compound, symmetry, system, method, filled surface states above valence top [eV], tensile surface stress averaged over directions [N/m]
α-NaAsF6 (01-12) surface, -, "outermost layer F, subsurface 2 F", r²SCAN, 0.16, 0.1
RbF·H2O (100) surface, "Pnma, No. 62", "outermost layer O, subsurface 2 H", r²SCAN, 0.72, -0.1